DFT results

PBEsol+U predicts that InCuAsO4 in I-4, #82 has a DOS near EF (about ±0.2 eV) of 0.251 states/eV per atom.

GGA-PBEsol gives TiTaB2 in Amm2 a DOS near EF (about ±0.2 eV) of 0.382 states/eV per atom, an average Fermi velocity of 4.628 10⁵ m/s, a Voigt–Reuss–Hill shear modulus of 210.7 GPa, a Hill-averaged Young's modulus of 498.1 GPa, a direction-averaged Drude plasma frequency of 4.835 eV and a mean ρ0 × λ over crystal directions of 11.01 10⁻¹⁶ Ω m².

r²SCAN+D3(BJ) gives TiPtS3Se in P3m1, #156 a DOS near EF (about ±0.2 eV) of 0.604 states/eV per atom, a spin polarisation in the vicinity of the Fermi level of 43.27 % and a maximum spin magnetic moment on a single atom of 0.230 μ_B.

GGA-PBEsol predicts that Mg3Y3ZnSi2 in P-62m, #189 has a DOS near EF (about ±0.2 eV) of 0.499 states/eV per atom, a Voigt–Reuss–Hill shear modulus of 54.35 GPa, a Hill-averaged Young's modulus of 130.3 GPa, an elastic constant C11 of 132.0 GPa, an elastic constant C12 of 29.32 GPa and an elastic constant C13 of 51.42 GPa.

rVV10 gives TiWSSe3 in P3m1, #156 a DOS near EF (about ±0.2 eV) of 0.365 states/eV per atom, a Voigt–Reuss–Hill shear modulus of 28.16 GPa, a Hill-averaged Young's modulus of 69.53 GPa, an elastic constant C11 of 126.6 GPa, an elastic constant C12 of 21.77 GPa and an elastic constant C13 of 20.32 GPa.

mTASK predicts that Ga3AlN3As in P3m1 (+3.6% shear strain between [1-100] and [11-20]) has a DOS near EF (about ±0.2 eV) of 0.066 states/eV per atom.

r²SCAN predicts that TaP (tantalum phosphide) in R3m, #160 has a DOS near EF (about ±0.2 eV) of 0.468 states/eV per atom, an average Fermi velocity of 3.974 10⁵ m/s, a direction-averaged Drude plasma frequency of 4.081 eV, an in-plane Drude plasma frequency of 4.554 eV, a Drude plasma frequency for light polarized along c of 2.915 eV and a mean ρ0 × λ over crystal directions of 14.76 10⁻¹⁶ Ω m².

vdW-DF3-opt2 predicts that Nb2V3Al in R-3m, #166 has a DOS near EF (about ±0.2 eV) of 1.030 states/eV per atom.

PBEsol+U gives SrAg2Zn2 in I4/mmm, #139 a DOS near EF (about ±0.2 eV) of 0.448 states/eV per atom.

HSE gives Fe5Ga in Cmmm, #65 a DOS near EF (about ±0.2 eV) of 0.284 states/eV per atom, a spin polarisation in the vicinity of the Fermi level of -25.80 % and a maximum spin magnetic moment on a single atom of 3.077 μ_B.

GGA-PBEsol predicts that ZnPb4Se2Te3 in I-4m2, #119 (on the lattice of ZnHg4Se2Te3) has a DOS near EF (about ±0.2 eV) of 0.178 states/eV per atom.

HSE gives Ti3Mn in Immm, #71 (at 4.5 GPa) a DOS near EF (about ±0.2 eV) of 0.441 states/eV per atom and an average Fermi velocity of 4.362 10⁵ m/s.

MS-PBEl gives V2GeN in P63/mmc, #194 (on the lattice of Ti2GeN) a DOS near EF (about ±0.2 eV) of 0.985 states/eV per atom.

WC gives LaPtGe3 in I4mm, #107 (+3% uniaxial strain along [001]) a DOS near EF (about ±0.2 eV) of 0.269 states/eV per atom.

OFR2 gives AgAuTe2 in P3m1, #156 a DOS near EF (about ±0.2 eV) of 0.705 states/eV per atom and an average Fermi velocity of 5.437 10⁵ m/s.

HSEsol+SOC gives TiMoRu3Ir3 in P4mm (on the lattice of TiMoRu3Ni3) a DOS near EF (about ±0.2 eV) of 0.561 states/eV per atom.

GGA-PBEsol predicts that Ta3Mo in Fm-3m, #225 has a DOS near EF (about ±0.2 eV) of 1.039 states/eV per atom, an average Fermi velocity of 6.200 10⁵ m/s, a direction-averaged Drude plasma frequency of 8.535 eV and a mean ρ0 × λ over crystal directions of 4.857 10⁻¹⁶ Ω m².

rVV10 predicts that Cu2VTeS3 in Cm (+0.75% biaxial strain in the (001) plane) has a DOS near EF (about ±0.2 eV) of 0.593 states/eV per atom, a strain energy of 0.605 meV per atom and a mean in-plane stress (negative in compression) of 0.577 GPa.

vdW-DF-cx predicts that WTaN2 in P3m1 (on the lattice of WMoN2) has a DOS near EF (about ±0.2 eV) of 0.752 states/eV per atom and an average Fermi velocity of 2.715 10⁵ m/s.

HSE gives Sc2RuFe in P4/mmm a DOS near EF (about ±0.2 eV) of 0.302 states/eV per atom, a spin polarisation in the vicinity of the Fermi level of 40.88 % and a maximum spin magnetic moment on a single atom of 3.054 μ_B.

sX-LDA gives CSi3 in P-6m2 a DOS near EF (about ±0.2 eV) of 0.121 states/eV per atom.

r²SCAN predicts that AuInSn in F-43m, #216 has a DOS near EF (about ±0.2 eV) of 0.319 states/eV per atom, an average Fermi velocity of 11.30 10⁵ m/s, a Voigt–Reuss–Hill shear modulus of 16.87 GPa, a Hill-averaged Young's modulus of 46.99 GPa, an elastic constant C11 of 96.80 GPa and an elastic constant C12 of 61.16 GPa.

BEEF-vdW gives LaCuGa2Al in Imm2, #44 (on the lattice of LaPtGa2Al) a DOS near EF (about ±0.2 eV) of 0.323 states/eV per atom.

DFT-LDA predicts that TaWSi2C4 in P3m1, #156 has a DOS near EF (about ±0.2 eV) of 0.315 states/eV per atom.

r²SCAN gives Ti2TaAl5 in Pmm2, #25 a DOS near EF (about ±0.2 eV) of 0.426 states/eV per atom.

HISS+SOC predicts that MgLaSn in P4/nmm, #129 has a DOS near EF (about ±0.2 eV) of 0.670 states/eV per atom.

DFT-LDA predicts that ordered PtSi0.75Ge0.25 in Pm, #6 has a DOS near EF (about ±0.2 eV) of 0.241 states/eV per atom.

HISS gives Rh2CuAl in I4/mmm, #139 (on the lattice of Pt2CuAl) a DOS near EF (about ±0.2 eV) of 0.423 states/eV per atom and an average Fermi velocity of 7.457 10⁵ m/s.

AM05 predicts that Sc2ZrN3 in Immm, #71 (-1.5% uniaxial strain along [010]) has a DOS near EF (about ±0.2 eV) of 0.187 states/eV per atom.

GGA-PBEsol predicts that Hf2WSb in P4/mmm, #123 has a DOS near EF (about ±0.2 eV) of 0.707 states/eV per atom, an average Fermi velocity of 4.238 10⁵ m/s, a Voigt–Reuss–Hill shear modulus of 64.69 GPa, a Hill-averaged Young's modulus of 170.2 GPa, an elastic constant C11 of 223.7 GPa and an elastic constant C12 of 141.3 GPa.

r²SCAN+rVV10 gives ZrSi2 in Cmcm a DOS near EF (about ±0.2 eV) of 0.228 states/eV per atom.

GGA-PBEsol predicts that Pt6InGe in P4/mmm, #123 has a DOS near EF (about ±0.2 eV) of 0.516 states/eV per atom, a Voigt–Reuss–Hill shear modulus of 69.85 GPa, a Hill-averaged Young's modulus of 190.7 GPa, an elastic constant C11 of 302.5 GPa, an elastic constant C12 of 210.9 GPa and an elastic constant C13 of 193.3 GPa.